Simulation summary

We ran HSE06 on AlB2-type uranium diboride and found that its mean density of states in a window of roughly ±0.2 eV centred on EF is 0.472 states/eV per atom and its average band velocity magnitude at EF is 4.279 10⁵ m/s.

When silicon-site tin in Pt3 Si1 in #62 (1 out of 8) is calculated with r2SCAN+rVV10+SOC, the mean density of states in a window of roughly ±0.4 eV centred on EF is 0.295 states/eV per atom.

We ran LDA on the tetragonal Heusler Rh2CoSb(1 0 0) surface (5.9 Å thin film) and found that its calculated Eg is 0.00 eV.

When a neutral vacant yttrium site (next to 2 As, 1 Au and 3 Se) in As1 Au1 Se2 Y4 in #10 (32-atom supercell) is calculated with PBEsol, the mean density of states in a window of roughly ±0.4 eV centred on EF is 0.529 states/eV per atom.

We ran r²SCAN on Ti4N4SO in Cm and found that its average distance between O and its 2 nearest neighbours is 1.818 Å and its average distance between S and its 2 nearest neighbours is 2.289 Å.

We ran HISS on the Ge1 Pd5(1 1 0) surface in #12 (13.3 Å thin film) and found that its work function is 5.04 eV.

We ran PBEsol on Zn substituting for Sn in Rh3Sn in Pm-3m (25% Zn) and found that its mean density of states in a window of roughly ±0.4 eV centred on EF is 1.115 states/eV per atom.

We ran r²SCAN on La2 O4 Sr1 in #63 and found that its lattice parameter a is 3.556 Å, its lattice parameter b is 11.89 Å and its unit-cell parameter c is 11.50 Å.